Calculated properties

CaZnGe in P63/mmc
functional: r2SCAN
ΔH_f: -0.62 eV/atom

Sc8In in I4/mmm
functional: r2SCAN
ΔH_f: -0.11 eV/atom

WRh in Pmma
functional: r2SCAN
ΔH_f: -0.14 eV/atom

NbV2C2 in R-3m
functional: r2SCAN
ΔH_f: -0.62 eV/atom

Zn4STe3 in Amm2
functional: PET-OMAD-S (machine-learned potential)
ΔH_f: -0.46 eV/atom

Ca4Ta2O9 in P63/m
functional: HSE06
ΔH_f: -3.13 eV/atom

Mg2Zn2SSe3 in P3m1
functional: r2SCAN
ΔH_f: -1.16 eV/atom

Ni2CuGa in I-4m2
functional: PET-OMat-S (machine-learned potential)
ΔH_f: -0.21 eV/atom